amorphous SiO₂ with a surface OH density of 4.1 nm⁻², reaction O-H* + O-Pd(hfac)* → (O)2Pd* + Hhfac (later ligand exchange; following O-H* + Pd(hfac)2 → O-Pd(hfac)* + Hhfac; the grafted Pd is bonded to one O and one OH of the surface), 1.45 nm² cell
functional: transition-state theory on r2SCAN+rVV10
remark: this method missed its lab check on barriers; may be largely strain; one patch of a glass that a learned potential made; the products lie above the transition state
log10 of the rate constant of crossing the barrier in s⁻¹ (from the start of the path, 100 °C): -5.1
log10 of the rate constant of crossing the barrier in s⁻¹ (from the start of the path, 200 °C): -1.3
log10 of the rate constant of crossing the barrier in s⁻¹ (from the start of the path, 300 °C): 1.2
log10 of the rate constant of crossing the barrier in s⁻¹ (from the start of the path, 400 °C): 2.9